methylated a-SiO2 (SiOCH model) with 2.8 Si-CH3 and 1.4 OH per nm², reaction O-H* + Ru(tmm)(CO)3 → O-Ru(CO)3(tmm·H)* (Ru(tmm)(CO)3 = tricarbonyl(trimethylenemethane)ruthenium) at a full inhibitor layer of butyl(dimethylamino)dimethylsilane (bound by SiMe2(nBu)(NMe2) + H* → SiC6H15* + C2H7N; 0.7 per nm²), 10 Pa gas pressure, 1.45 nm² cell by transition-state theory on optB88-vdW//r2SCAN+rVV10 (remark: not checked against measurements; a higher saddle may lie on the way; an unconfirmed saddle; one patch of a glass that a learned potential made; the product can fall back, so it assumes a further step that takes 1 s; the slab may have a lower form; with estimated vibrations) → log10 of the net rate per site in s⁻¹, ignoring competing reactions (150 °C) -13.2, log10 of the net rate per site in s⁻¹, ignoring competing reactions (250 °C) -13.4, log10 of the net rate per site in s⁻¹, ignoring competing reactions (350 °C) -13.4